1. cubic double perovskite WMnSr2O6: HSEsol magnetic moment per atom 0.50 μB per atom
2. Ru2CuNi in Pmmm: WC density of states within about 0.2 eV of the Fermi energy 1.130 states/eV per atom, mean Fermi speed 3.356 10⁵ m/s
3. zinc silicon nitride in R3m, +3% biaxial strain parallel to (10-10), zero out-of-plane strain: GGA-PBEsol energy relative to the unstrained structure 22.74 meV atom⁻¹, mean in-plane stress σ∥ (positive = tensile) 11.32 GPa
4. Ni3Co3Fe2 in Pmmm: PET-OMat-S (machine-learned potential) lowest zone-center optical phonon frequency (negative if imaginary) 154.6 cm-1
5. ordered SnS1.25Te0.75 in Cm: PBE+D3(BJ) shortest S nearest-neighbour distance 2.592 Å, longest S–neighbour distance in the first coordination sphere 2.671 Å
6. NiCo2Cu3 in P-3m1: PET-OMat-S (machine-learned potential) volume 11.3 Å^3/atom
7. Na2LiMnF6 in Fm-3m: GGA-PBEsol magnetic moment per atom 0.40 μB per atom
8. Sn2SSe in Pmn21: LAK calculated Eg^dir 1.340 eV